Computed values

With r²SCAN+U, with Eu²⁺ and U = 5 eV, we obtain for EuBrF [R-3m] a position of the lowest empty 4f level by r2SCAN+U of 12.3 eV and a position of the highest filled 4f level by r2SCAN+U of 1.8 eV.

With r²SCAN+U, with Eu²⁺ and U = 5 eV, we obtain for EuSr3O4 [Pm-3m] a position of the lowest empty 4f level by r2SCAN+U of 12.5 eV and a position of the highest filled 4f level by r2SCAN+U of 1.9 eV.

With r²SCAN+U, with Eu²⁺ and U = 5 eV, we obtain for EuNaPO4 [C2/m] a position of the lowest empty 4f level by r2SCAN+U of 13.1 eV and a position of the highest filled 4f level by r2SCAN+U of 2.5 eV.

With r²SCAN+U, with Eu²⁺ and U = 5 eV, we obtain for EuBrCl [Pnma] a position of the lowest empty 4f level by r2SCAN+U of 11.5 eV and a position of the highest filled 4f level by r2SCAN+U of 1.1 eV.